First-principles data

Within DFT-r2SCAN, Sc₂Au [Pnma, No. 62] is found to have a volume of 21.3 Å³/atom.